Calculated properties

Q: What does scalar-relativistic MP2 give for a free pair of neutral chromium and niobium atoms (lowest electronic state found, relative to the separated-atom limit) (remark: not checked against measurements; less sure, as one determinant describes the pair poorly; far from CCSD(T), as second order isn't enough)?
A: The interaction energy at a separation of 1.4 Å is -1.127 eV, the interaction energy at a separation of 1.5 Å is -7.565 eV and the interaction energy at a separation of 1.6 Å is -11.24 eV.

Q: What does scalar-relativistic MP2 give for a free pair of neutral scandium and technetium atoms (lowest electronic state found, relative to the separated-atom limit) (remark: not checked against measurements)?
A: The interaction energy at a separation of 0.4 Å is 2947.0 eV, the interaction energy at a separation of 0.45 Å is 2115.5 eV, the interaction energy at a separation of 0.5 Å is 1556.7 eV, the interaction energy at a separation of 0.6 Å is 890.1 eV, the interaction energy at a separation of 0.7 Å is 522.7 eV and the interaction energy at a separation of 0.8 Å is 299.2 eV.